DFT results

crystal & symmetry & method & absolute value of eQV_zz/h at the copper nucleus [MHz] & highest pure quadrupole resonance frequency of copper [MHz] & Sb-site V_zz [×10²¹ V/m²] & EFG asymmetry parameter η at the Sb site & absolute value of eQV_zz/h at the antimony nucleus [MHz] & highest pure quadrupole resonance frequency of antimony [MHz] \\
\hline
CuMnSb2 & P-3m1 & r2SCAN & 9.24 & 4.62 & 9.74 & 0.00 & 128 & 38.4 \\